Simulation summary

Task: estimate the r2SCAN result for Fe2Co2Al7 (space group C2/m).
Answer: density of electronic states g(E) within roughly 0.4 eV on either side of the Fermi level 0.374 states/eV per atom, degree of spin polarisation around EF -30.05 % and highest spin magnetic moment among all atomic sites 2.004 μB

Q: What does HSE06 give for ordered CrTa0.5Nb0.5C2 (space group P2/m)?
A: The density of electronic states g(E) within roughly 0.4 eV on either side of the Fermi level is 0.179 states/eV per atom, the degree of spin polarisation around EF is 19.67 % and the highest spin magnetic moment among all atomic sites is 2.514 μB.

Task: estimate the TASK result for Mo4ZrS10 (space group P-3m1).
Answer: density of electronic states g(E) within roughly 0.4 eV on either side of the Fermi level 0.388 states/eV per atom

Q: What does TM give for Ti2VSnSe8 (space group P3m1) (on the lattice of W2VSnSe8)?
A: The density of electronic states g(E) within roughly 0.4 eV on either side of the Fermi level is 0.392 states/eV per atom, the degree of spin polarisation around EF is 34.69 % and the highest spin magnetic moment among all atomic sites is 1.222 μB.

Q: What does PBEsol give for orthorhombic URe2 (+2% biaxial strain in the (001) plane)?
A: The density of electronic states g(E) within roughly 0.4 eV on either side of the Fermi level is 1.665 states/eV per atom, the energy relative to the unstrained structure is 13.89 meV/atom and the avg. in-plane stress (+ = tension) is 6.170 GPa.

Q: What does SOGGA give for Ni8PdAuSn2 (space group P-1) (at 2.5 GPa)?
A: The density of electronic states g(E) within roughly 0.4 eV on either side of the Fermi level is 1.270 states/eV per atom.

Q: What does vdW-DF2 give for Zr3PtNiAgAl3 (space group P-62m)?
A: The density of electronic states g(E) within roughly 0.4 eV on either side of the Fermi level is 0.583 states/eV per atom.

Task: estimate the HSE06 result for Sc5MnPd4 (space group P4/mmm) (no spin).
Answer: density of electronic states g(E) within roughly 0.4 eV on either side of the Fermi level 0.554 states/eV per atom

Task: estimate the PBEsol result for ordered Mo0.5W2.5Ir2Ni (space group Cm) (-2.4% biaxial strain in the (001) plane).
Answer: density of electronic states g(E) within roughly 0.4 eV on either side of the Fermi level 0.711 states/eV per atom, energy relative to the unstrained structure 24.94 meV/atom and avg. in-plane stress (+ = tension) -12.69 GPa

Task: estimate the r²SCAN+D3(BJ) result for TaW3S7Te (space group P3m1) (+3% uniaxial strain along [11-20], other dimensions held).
Answer: density of electronic states g(E) within roughly 0.4 eV on either side of the Fermi level 0.197 states/eV per atom, energy relative to the unstrained structure 11.20 meV/atom and uniaxial stress (tension positive) 6.103 GPa

Q: What does rev-vdW-DF2 give for Ti2Ta2Se7Te (space group Pm) (-2% biaxial strain in the (001) plane)?
A: The density of electronic states g(E) within roughly 0.4 eV on either side of the Fermi level is 0.474 states/eV per atom, the energy relative to the unstrained structure is 8.243 meV/atom and the avg. in-plane stress (+ = tension) is -2.737 GPa.

Q: What does HSE06 give for W2Ir4CuNi (space group P4/nmm)?
A: The density of electronic states g(E) within roughly 0.4 eV on either side of the Fermi level is 0.409 states/eV per atom.

Task: estimate the r²SCAN+D3(BJ)-ATM result for ordered Zr0.5Ti0.5N (space group C2/m).
Answer: density of electronic states g(E) within roughly 0.4 eV on either side of the Fermi level 0.386 states/eV per atom and energy relative to the C2 ordering -10.20 meV/atom

Q: What does PBEsol give for In6NSb5 (space group Pmm2)?
A: The density of electronic states g(E) within roughly 0.4 eV on either side of the Fermi level is 0.170 states/eV per atom.

Task: estimate the PBEsol result for Sr3RuS6 (space group R-3c) (remark: doubtful: the average over energy may be far from the value at the Fermi level itself, and can even change the other way).
Answer: density of electronic states g(E) within roughly 0.4 eV on either side of the Fermi level 0.530 states/eV per atom

Q: What does r2SCAN give for In5GaN5As (space group Cm) (-2% biaxial strain in the (001) plane)?
A: The density of electronic states g(E) within roughly 0.4 eV on either side of the Fermi level is 0.069 states/eV per atom, the energy relative to the unstrained structure is 8.227 meV/atom and the avg. in-plane stress (+ = tension) is -4.000 GPa.

Task: estimate the PBEsol result for CaCrCoC2 (space group I-4m2) (spins up-up-down).
Answer: density of electronic states g(E) within roughly 0.4 eV on either side of the Fermi level 0.687 states/eV per atom, degree of spin polarisation around EF -4.37 % and E − E(FM start) 0.000 meV per Cr atom

Task: estimate the HSE06 result for Ba4Sn3Ge9 (space group Cm) (-0.8% uniaxial strain along [001]).
Answer: density of electronic states g(E) within roughly 0.4 eV on either side of the Fermi level 0.348 states/eV per atom, energy relative to the unstrained structure 0.333 meV/atom and uniaxial stress (tension positive) -0.551 GPa

Q: What does HISS give for Gd9ZnGa2 (space group Cmmm)?
A: The density of electronic states g(E) within roughly 0.4 eV on either side of the Fermi level is 0.602 states/eV per atom, the degree of spin polarisation around EF is 22.95 % and the highest spin magnetic moment among all atomic sites is 8.090 μB.

Q: What does LDA give for HfTaTeSSe2 (space group C2/m) (-1.6% biaxial strain in the (010) plane)?
A: The density of electronic states g(E) within roughly 0.4 eV on either side of the Fermi level is 0.410 states/eV per atom.

Task: estimate the r2SCAN result for RuCo3Si8 (space group Cmmm) (at 8 GPa).
Answer: density of electronic states g(E) within roughly 0.4 eV on either side of the Fermi level 0.363 states/eV per atom

Q: What does r²SCAN+D3(BJ)-ATM give for TaAlW2Mo2 (space group I4/mmm)?
A: The density of electronic states g(E) within roughly 0.4 eV on either side of the Fermi level is 0.833 states/eV per atom.

Task: estimate the rVV10 result for AgSb2F12 (silver(II) hexafluoroantimonate) (space group P-1) (+0.8% biaxial strain in the (001) plane) (remark: doubtful: the average over energy may be far from the value at the Fermi level itself, and can even change the other way).
Answer: density of electronic states g(E) within roughly 0.4 eV on either side of the Fermi level 0.263 states/eV per atom

Task: estimate the PBEsol result for FeRuO4 (space group I4_1md) (on the lattice of FeSbO4) (remark: doubtful).
Answer: density of electronic states g(E) within roughly 0.4 eV on either side of the Fermi level 0.660 states/eV per atom and highest spin magnetic moment among all atomic sites 3.165 μB

Q: What does PBEsol give for Pd5AuSn3 (space group P6_3/mcm) (at 5 GPa)?
A: The density of electronic states g(E) within roughly 0.4 eV on either side of the Fermi level is 0.324 states/eV per atom.

Task: estimate the PBEsol result for ordered In4.5Ga0.5Pb (space group P4/mmm) (+1% biaxial strain in the (010) plane).
Answer: density of electronic states g(E) within roughly 0.4 eV on either side of the Fermi level 0.479 states/eV per atom and avg. in-plane stress (+ = tension) 0.782 GPa

Task: estimate the LDA result for W3C (space group Pnma).
Answer: density of electronic states g(E) within roughly 0.4 eV on either side of the Fermi level 0.447 states/eV per atom

Q: What does LAK give for ordered HfS0.4Se1.2Te0.4 (space group P3m1) (+1.2% biaxial strain in the (0001) plane)?
A: The density of electronic states g(E) within roughly 0.4 eV on either side of the Fermi level is 0.155 states/eV per atom.

Q: What does r²SCAN+D3(BJ) give for Ga3B5N6As2 (space group Pmm2)?
A: The density of electronic states g(E) within roughly 0.4 eV on either side of the Fermi level is 0.203 states/eV per atom.

Task: estimate the PBEsol result for Fe4PdPtB4 (space group P4/m) (spins alternating (001) planes).
Answer: density of electronic states g(E) within roughly 0.4 eV on either side of the Fermi level 0.875 states/eV per atom, highest spin magnetic moment among all atomic sites 1.868 μB and energy relative to the ferromagnetically initialized state 58.37 meV per Fe atom

Q: What does r2SCAN give for ordered LaCo2Si0.5Ge0.5N (space group Amm2) (no spin)?
A: The density of electronic states g(E) within roughly 0.4 eV on either side of the Fermi level is 0.831 states/eV per atom and the energy relative to the ferromagnetically initialized state is 106.9 meV per Co atom.

Q: What does r2SCAN give for Sc8AsP3Se4 (space group R-3m)?
A: The density of electronic states g(E) within roughly 0.4 eV on either side of the Fermi level is 0.391 states/eV per atom.